Compound, Symmetry, Case, Method, Remark, Result
AgCuZnSiTe4, "I-4, no. 82", "Al dopant on a Zn site (AlZn), under the most favorable growth conditions for the defect", r2SCAN+rVV10 with HSE06 band edges, further charges may be stable, formation energy with Fermi level at valence band top (charge +1) 0.33 eV; formation energy with Fermi level at valence band top (charge 0) 1.30 eV
intermetallic CaMg2Bi2, "P-3m1, no. 164", "H in an interstitial position (H_i), under the most favorable growth conditions for the defect", r2SCAN+rVV10 with HSE06 band edges, further charges may be stable, formation energy with Fermi level in mid gap 1.39 eV
In(NH3)(NH2)F2, P21/c, -, r2SCAN+rVV10, -, layer spacing in the crystal 5.40 Å; shortest contact between layers 1.99 Å
zinc-blende ZnS, -, "migration of the Cu_Zn–Va_Zn pair, q = -2, unpaired electrons: 1", hybrid DFT (HSE06), -, migration barrier (in all three dimensions) 1.34 eV; top of the highest hop in which the guest moves 1.02 eV
c-BP, -, vacant P site (VP), r2SCAN with HSE06 band edges, further charges may be stable, unpaired electrons (charge +1) 0.00; unpaired electrons (charge -1) 0.00; unpaired electrons (charge -2) 1
GeSi7, "P-43m, no. 215", "In dopant on a Ge site (InGe), under the most favorable growth conditions for the defect", r2SCAN with HSE06 band edges, -, formation energy with Fermi level in mid gap 1.33 eV
intermetallic ZrSnBi, "P4/nmm, no. 129", "(101) facet, Bi-terminated, with Sn beneath", r2SCAN+rVV10, -, surface energy 1.19 J/m2
Ti3O3N2, "Cm, no. 8", "vacant O site (VO), Wyckoff 2a, (x, y, z) = (0.91, 0, 0.56), μ_i fixed by the compound's decomposition products", r2SCAN with HSE06 band edges, further charges may be stable, formation energy with Fermi level at valence band top (charge +2) -2.59 eV
beta-Si3N4, -, P dopant on a Si site neighboring a vacant Si site (PSi–VSi), hybrid DFT (HSE06), the host may rearrange around P_Si–v_Si(+1); the host may rearrange around P_Si–v_Si(0); P_Si–v_Si can rearrange into a lower defect, transition level above valence band (+1/0) 0.23 eV; transition level below conduction band (+1/0) 5.54 eV
gadolinium cobalt germanide (Gd3Co2Ge4), "C2/m, no. 12", "(100) facet, terminated by half a layer of Gd, with Ge beneath", DFT (r2SCAN), -, surface energy 1.25 J/m2
cesium cobalt chloride (Cs3CoCl5), "I4/mcm, no. 140", "(101) facet, terminated by half a layer of Cl, with Cl and Cs beneath, from the bulk band edges", r2SCAN+U+rVV10, -, electron affinity 3.21 eV
YAM (Y4Al2O9), -, "Er dopant on an Y site (ErY), site 4e, (x, y, z) = (0.02, 0.1, 0.31), μ limit with the lowest defect E_form", r2SCAN with HSE06 band edges, -, formation energy with Fermi level in mid gap 0.12 eV